First-principles data

1. Ca2CuAgCoO2S2 (space group I-4m2): GGA-PBEsol density 5.197 g/cm³, mean distance to the nearest neighbour 2.309 Å, mean distance from Cu to its 8 nearest neighbours 2.612 Å, mean distance from Ag to its 8 nearest neighbours 2.612 Å
2. Ba2PtPd (space group P21/m), (100) surface plane, t_film = 11.4 Å: TM work function 2.67 eV
3. Cu6Zn5Ge (space group P2/m), neutral Cu vacancy defect (v_Cu) (next to 4 Cu, 2 Ge and 6 Zn), 24-atom supercell: LDA density of states within about 0.4 eV of the Fermi level 0.260 states/eV per atom
4. Y2Sc3In2N7 (space group I4mm), O-on-N substitution (O_N) (next to 5 Sc and 1 Y), doped with 14.3% oxygen: HSE theoretical widest gap near the Fermi level 0.502 eV, theoretical gap between filled and empty levels 0.000 eV
5. Ta2Nb2Mn (space group I4/mmm), (110) surface, 8.9 Å film: r2SCAN+rVV10 density of states within about 0.2 eV of the Fermi level 1.003 states/eV per atom
6. MnFeAl (space group P4/nmm), (100) surface plane, t_film = 5.6 Å: r²SCAN work function 3.67 eV
7. Nb2WSi6 (space group C222), neutral Nb-on-W antisite, 36-atom cell: r2SCAN+SOC density of states within about 0.4 eV of the Fermi level 0.290 states/eV per atom
8. TiNi4Au (space group F-43m), neutral Au vacancy, 24-atom cell: LDA density of states within about 0.4 eV of the Fermi level 0.874 states/eV per atom